Computed values

Calculations on neutral V_P (site 2 of 6) in β-RuP4 (P-rich case, periodic cell with 30 atoms) with PBE+rVV10L (remark: doubtful: it includes the strain energy of another functional's geometry) yield a ΔEf of 3.0 eV.
Calculations on Mg2SnGeN4 (#7) with GGA-PBE yield a calculated band gap of 1.7 eV.
Calculations on a (010)-oriented surface of cesium lead bromide (CsPbBr3) (#62) (9.0 Å slab) with PBE+D3(BJ) (remark: doubtful: it includes the strain energy of another functional's geometry) yield a surface energy per unit area of 0.3 J/m².
With SevenNet-l3i5 (machine-learned potential), we obtain for a (11-20)-oriented surface of Zn2STe (#160) (8.1 Å slab) a surface energy per unit area of 0.2 J/m².
Calculations on PdAu intermetallic (#129) with GGA-PBE yield an average volume per atom of 17 Å³/atom.
Calculations on S_Se (next to 3 Sb) in GeSb2Se4 (#160) (substitution level 1/16) with rev-vdW-DF2 yield an a of 4.012 Å, a lattice parameter c of 38.90 Å, a mean dopant-site bond length (CN = 3) of 2.681 Å and a volume change per atom of -0.567 %.
With GGA-PBE, we obtain for vacancy-ordered double perovskite Rb2SnCl6 an ε∞ (isotropic average) of 2.722, a polarization-averaged long-wavelength refractive index of 1.650 and an optical anisotropy Δn (ne − no) of 0.000. Experimentally, Rb2SnCl6 (Fm-3m) has a refractive index of 1.658 (at 589 nm).
With GGA-PBE, we obtain for neutral V_Sn in Ge7Sn (#156) (biaxially strained by +3% in the (0001) plane, supercell of 32 atoms, tin-rich) a ΔEf of 2.3 eV.
With GGA-PBEsol, we obtain for a (010)-oriented surface of yttrium thallium bromide (YTlBr4) (#65) (15.7 Å slab) a mean NN distance of 2.835 Å, a slab thickness d between the centres of the outermost atoms of 14.11 Å and a min. internuclear distance of 2.711 Å.
Calculations on a neutral Zn vacancy in ZnSnAs2 (P3m1) (36-atom cell, from the pure elements) with LDA (remark: doubtful: it includes the strain energy of another functional's geometry) yield a ΔEf of 1.9 eV.
With r²SCAN+SOC, we obtain for neutral V_Zr in hafnium zirconium carbide (Hf2ZrC3) (#164) (24-site supercell, all Δμ = 0 relative to the elemental phases) (remark: doubtful: it includes the strain energy of another functional's geometry) a ΔEf of 9.7 eV.
Calculations on an ultrathin sheet of NbWN2Cl2 (#8) (thickness of 2 layers) with PBE+D3(BJ) yield a mean NN distance of 2.184 Å, a z_max − z_min of the atomic positions of 8.459 Å and an average spacing between adjacent layers of 5.588 Å.
Calculations on an ultrathin sheet of hafnium zirconium sulfide (Hf2ZrS6) (#12) (1-layer-thick film) with HSE06@PBE yield a conduction band minimum below the vacuum level of 4.8 eV.
With LDA, we obtain for Mo_Nb in hafnium niobium tungsten carbide (HfNbW2C3) (#160) (substitution level 1/4) (remark: doubtful: it includes the strain energy of another functional's geometry) a substitution energy E_sub of 0.6 eV.
Calculations on In5P4Sb (#119) with GGA-PBEsol yield an a of 4.247 Å, a lattice parameter c of 29.94 Å, a mass density of 5.041 g/cm3, a mean NN distance of 2.581 Å and a min. internuclear distance of 2.560 Å.
With GGA-PBE, we obtain for Cu substituting for Ni in CoNiSi4 (R-3m) (1 in 4) an electronic density of states near the Fermi level (within about 0.4 eV) of 0.193 states/eV per atom.
Calculations on neutral Si_Pd (11-fold site) in titanium platinum palladium silicide (TiPtPd2Si4) (#6) (supercell of 32 atoms) with MS2 yield an electronic density of states near the Fermi level (within about 0.4 eV) of 0.343 states/eV per atom.
Calculations on H_O (site 1 of 4) in lanthanum yttrium niobium oxide (LaYNb2O8) (#5) (dopant: H, 6.25%) with HSE06@PBE (remark: doubtful) yield a calculated ε(lowest unoccupied) − ε(highest occupied) of 1.317 eV, a net μ_spin per cell of 1 μ_B and a largest single-site spin moment (m_max) of 0.448 μ_B.
With GGA-PBE, we obtain for CSi3 (P3m1) an a of 3.425 Å and a lattice parameter c of 11.73 Å.
With PBE+D3(BJ), we obtain for HfNI (#166) a calculated band gap of 0.9 eV.
Calculations on Nb_Ta in hafnium tantalum carbide (HfTa2C3) (#12) (substitution level 1/10) with r²SCAN+SOC yield an electronic density of states near the Fermi level (within about 0.4 eV) of 0.263 states/eV per atom.
Calculations on the (010) surface of fergusonite YNbO4 (C2/c) (5.5 Å film) with GGA-PBE yield an ionization potential of 7.1 eV.
With r²SCAN, we obtain for the (11-20) surface of MgZnO2 (R3m) (8.0 Å film) an ionization potential of 5.6 eV.
Calculations on O_N (site 6 of 6) in hafnium zirconium titanium nitride (Hf2Zr3TiN6) (#156) (dopant: O, 5.56%) with GGA-PBEsol yield an a of 3.168 Å, a lattice parameter c of 15.55 Å, a mean dopant-site bond length (CN = 6) of 2.324 Å and a volume change per atom of 0.062 %.